Simulation summary

- monoclinic CsK11Ga12H12 (C2/m), middle dopant pair: r²SCAN d_min(Cs–Cs) 4.467 angstrom